Simulation summary

compound & case & functional & remark & per-cell infrared absorption intensity for light polarized normal to the surface [km/mol] \\
\hline
a-SiO2 with 4.1 surface OH sites per nm² & band of the bend of OH bonded to Si (mixed with the motion of the slab's own bonds; Si-O stretch of OH bonded to Si; the 2nd highest in wavenumber of 3 such; one mode per cell) at the reacting site before the step O-H* + Hf(NEtMe)4 → O-Hf(NEtMe)3* + HNEtMe, cell area 1.5 nm² & rev-vdW-DF2 & not checked against measurements; one small patch, and a learned potential made the glass; less sure, as it couples to atoms that were held & 62 \\